Calculated properties

SiH$_{3}$SiH$_{2}$SiH$_{2}$(a) → SiH$_{3}$SiH$_{2}$(a) + SiH$_{2}$(a) on the Si-terminated (111) surface of TiSi$_{2}$ with the C54 structure
functional: r²SCAN+rVV10//rev-vdW-DF2
remark: the same calculation in rev-vdW-DF2 missed its lab check
E$_{TS}$ − E$_{IS}$, with the adsorbed reactant as initial state: 0.62 eV

alpha-quartz SiO$_{2}$, arsenic at the silicon position next to an interstitial hydrogen atom ($\mathrm{As_{Si}}$–$\mathrm{H_{i}}$), charge +1, spin 1/2, about C1 symmetry, nucleus: O with 2 Si at 1.60 to 1.61 Å, 4.13 Å from the atom with the most spin
functional: PBEsol on HSE06 geometries
remark: this charge is never the stable one
¹⁷O A$_{iso}$: -4.97 MHz
anisotropic ¹⁷O hyperfine coupling constant b (A∥ = a + 2b): -3.27 MHz
¹⁷O quadrupolar coupling constant C$_{Q}$: -4.83 MHz
net unpaired spin inside the atomic Voronoi polyhedron: 0.019 electrons

NbP (space group I41md), free-standing 0.66 nm thick (112) film, 6 atomic layers, unlike faces with the top one Nb-terminated
functional: PBEsol on rescaled r²SCAN geometries
remark: functionals differ widely on its moments
largest local magnetic moment on any atom: 0.00 Bohr magnetons

surface reaction MoCl$_{4}$(ads) → MoCl$_{3}$(ads) + Cl(ads) on the Mo/N-terminated (001) plane of β-Mo$_{2}$N
functional: optB88-vdW//rev-vdW-DF2
remark: the same calculation in rev-vdW-DF2 missed its lab check; it probably has a faster way to split
E$_{TS}$ − E$_{IS}$, with the adsorbed reactant as initial state: 0.65 eV
E$_{TS}$ relative to the gas-phase reactant: -5.35 eV

Si(100)-(2×1), with one H on each dimer atom, band of the bend of SiH bonded to three Si (16 modes per cell), 1.2 nm² cell
functional: r²SCAN+rVV10
lowest harmonic frequency in the band: 597 cm-1
maximum harmonic wavenumber among the band's modes: 641 cm-1

organosilicate glass (SiCOH) with two methyl groups to three Si (modelled as Si27C18O45H54), reaction Si-O + CH3OH → Si-OCH3 + H-O of one molecule with one Si-O bond, at one 1.62 Å bond picked as typical, with the attacked Si bonded to 4 O, and the leaving O to 2 Si at an angle of 139° to the bond
functional: r²SCAN+rVV10
remark: this method missed its lab check on reaction energies; the glass is a bond-switching model
Gibbs free energy of reaction at 25 °C with each gas at 1 bar: 0.61 eV
Gibbs free energy of reaction at 400 °C with each gas at 1 bar: 1.28 eV
Gibbs free energy of reaction at 900 °C with each gas at 1 bar: 2.11 eV

clean W(110), reaction HfCp(OMe)3 → Hf(C5H5)(OMe)2* + OMe* (HfCp(OMe)3 = (cyclopentadienyl)trimethoxohafnium), cell footprint 1.13 nm²
functional: optB88-vdW//r²SCAN+rVV10
remark: r2SCAN+rVV10 missed its lab check on barriers
reaction barrier from the adsorbed state: 0.55 eV
transition-state level, with the zero of energy at the separated reactants: -2.82 eV

α-Al$_{2}$O$_{3}$, interstitial hydrogen atom next to an interstitial hydrogen atom ($\mathrm{H_{i}}$–$\mathrm{H_{i}}$), charge +2, C1 symmetry, local vibrational mode: the 2nd highest of 6, mainly a stretch of O-H
functional: RPBE at r²SCAN's lattice
remark: rough, as the stretch pulls hard on its neighbours
harmonic vibrational wavenumber: 3100 cm-1